compound  system  theory  shortest bond length between an Br atom of the adsorbate and an Ti atom of the surface [Å]
atomic Br adsorbed on bare anatase TiO2(101)  coverage 0.86 per nm²  r2SCAN+rVV10  2.73